Computed values

CrMoO$_{6}$V$_{2}$ in R3, rhombohedral by r2SCAN+U -> effective hole mass parallel to the ab plane 4.9 m_e, c-axis hole mass m$_{h}$,c 4.1 m_e